Simulation summary

tetragonal Au₄Ti (I4/m, no. 87) by r2SCAN+D3(BJ)-ATM → theoretical band gap Eg 0.00 eV